Crystal, Symmetry, Case, Theory, Result
In3GaP4, I-42m, -, DFT (r2SCAN), ρ_calc 4.60 g/cm3; energy above the lowest-energy combination of other phases 11 meV per atom; E_coh 3.35 eV per atom
TiVO4, "Cmmm, No. 65", -, r2SCAN+U, cell volume per atom 10.1 Å3/atom
Na2Te4O9, "P-1, No. 2", -, DFT (r2SCAN), magnetic moment per atom 0.00 μ_B/atom
Mg2SbN3, "C2/m, No. 12", "temperature: 600, bands: hse06, carriers: holes, doping: 19", r2SCAN's bands fitted to HSE06's (with spin-orbit coupling), band gap used in the calculation (HSE06 with spin-orbit coupling) 3.62 eV
YPd4, "P4/m, No. 83", -, "Meep, on r2SCAN", wire-grid polarizer extinction ratio at 365 nm 30.1 dB; wire-grid polarizer transmittance at 365 nm 67 %
Y2Ir3Si, "R-3m, No. 166", -, DFT (r2SCAN), shear modulus 76 GPa; Young's modulus (Y) 201 GPa
Ta3NbW, "C2/m, No. 12", -, DFT (r2SCAN), cell volume per atom 17.5 Å3/atom
Sc3BO6(100) surface, "Pnma, No. 62", -, r2SCAN+rVV10, surface energy per unit area 1.71 J m⁻²
Tl2CuAsO4, "P21, No. 4", -, r2SCAN+U+rVV10, B0 41 GPa
BaCu8Mg2V6O26, "Pm, No. 6", -, r2SCAN+U, ρ_calc 4.44 g/cm3; energy above the lowest-energy combination of other phases 14 meV per atom
Nb4AlC3, P63/mmc, -, DFT (r2SCAN), "line resistivity at 8 nm linewidth and 300 K (square cross-section, r2SCAN with any spin-orbit coupling correction) 53.6 μΩ cm; r2SCAN Drude scattering time τ of electrons at 300 K, including any SOC correction 12.3 fs; electrical resistivity due to phonon scattering at 77 K in the Ziman approximation, using r2SCAN with any correction for spin-orbit interaction 4.09 μΩ cm; r2SCAN plasma energy including any spin-orbit correction 3.06 eV; temperature coefficient of the phonon-limited resistivity at 300 K (r2SCAN, with any spin-orbit correction) 0.424 % per K; resistivity anisotropy ρ_max/ρ_min (r2SCAN, with any spin-orbit correction) 2.40"
Y2Pd7Al12, "P-6, No. 174", -, DFT (r2SCAN), cell volume per atom 16.6 Å3/atom